Calculated properties

PBEsol+DMFT run on YCrF₆ (Fm3̄m), using the YTiF₆ cell parameters finished: largest long-lived d-shell local moment in the paramagnetic state = 2.942 Bohr magnetons, highest instantaneous on-site magnetic moment of the d electrons = 3.021 Bohr magnetons
r2SCAN run on ordered Sn₀.₂₅Ge₁.₇₅C (P3m1) finished: lowest optical-branch frequency at the BZ center (negative for an imaginary mode) = 45.33 cm⁻¹
PBEsol run on W₂IrCo (I4/mmm) finished: θ_D from elastic constants = 412.0 K
r²SCAN+SOC run on TiNb₂WN₄ (Pmm2) finished: E_f = -1.19 eV per atom
PET-OMat-S+D3(BJ) (machine-learned potential) run on Ga₇NP₃As₃ (R3m) finished: polycrystalline shear modulus in the Voigt-Reuss-Hill approximation = 42.14 GPa, VRH-averaged elastic modulus E = 106.8 GPa, C11 = 134.2 GPa, C12 = 51.69 GPa, C13 = 37.58 GPa, C33 = 168.1 GPa
HSE06 run on Mg₂Cd₄SeSTe₄ (Cm) finished: average distance from S to its 4 nearest neighbors = 2.591 Å, average distance from Se to its 4 nearest neighbors = 2.689 Å
LDA run on CdMg₅S₅Se (P3m1) finished: E_f = -1.35 eV per atom
r2SCAN run on Ag2Al2SO3 (Pc) finished: CBM effective mass = 0.30 m_e
MACE-MPA-0+D3(BJ) (machine-learned potential) run on GaAlTeS (P3m1) finished: average volume per atom = 26.0 Å³ per atom
TASK run on LiTlRuH₆ (P312) finished: CBM effective mass = 0.75 m_e
PBEsol run on SrGa₂O₄ (Fd3̄m), using the SrSc₂O₄ cell parameters (remark: without LO-TO splitting) finished: highest phonon wavenumber at q = 0 (without LO–TO splitting) = 607 cm⁻¹
PBEsol run on BeCd₄S₅ (I4̄), P = 2 GPa finished: static dielectric constant κ = 9.3